{"formula": "GaN", "case": "Rh interstitial defect (Rh_i), charge 0, spin 1/2, about C1 symmetry, nucleus: Ga with 4 N at 1.91 to 1.95 Å, 4.16 Å from the atom with the most spin", "xc": "PBEsol on HSE06 geometries", "CQ(⁶⁹Ga) [MHz]": -4.27, "Voronoi spin population of the atom [electrons]": 0.010}